First-principles data

## intermetallic Sr2Cu3Zn (space group Fmmm)
r²SCAN results
ε_2^inter(3 eV): 6.3
ε_2^inter(5 eV): 2.2